Computed values

Task: estimate the HSE06@PBE result for ordered CdS0.5Se0.25Te0.25 (space group Cm) (+3% [010] uniaxial strain, lateral dimensions fixed).
Answer: calculated bandgap energy 1.27 eV

Task: estimate the r2SCAN result for VN (space group P4/nmm) (at a pressure of 2 GPa).
Answer: DOS(E_F) 0.741 states/eV per atom and mean magnitude of the group velocity on the Fermi surface 4.595 10⁵ m/s